Calculations on P substituting for Si (site 2 of 9) in GeSi3 (Pm) (1 in 18) with PBE yield a ΔE_sub of 0.29 eV.
Calculations on H substituting for O in beta-cristobalite SiO2 (I-42d) (1 in 16) with r2SCAN yield a ΔE_sub of 7.22 eV.